PBEsol gives CCrHfN [I-4m2] (1:1 superlattice) a B0 of 242 GPa.